Computed values

DFT-r2SCAN gives a (310)-oriented CoSi2ThW surface (Cccm) a specific surface energy of 1.83 J m⁻².
r2SCAN+rVV10 predicts that alpha-strontium germanate has a splitting between the lowest and next conduction bands at the conduction band minimum of 1.53 eV, a closest approach in energy of the top valence band to the next lower band around the VBM of 0.00 eV, a minimum eigenvalue of the hole effective-mass tensor of 2.67 mₑ, a largest principal effective mass of holes of 6.13 mₑ, an absolute VBM offset between spin channels of 0.00 eV and a splitting between the top two valence bands at the VBM of 0.10 eV.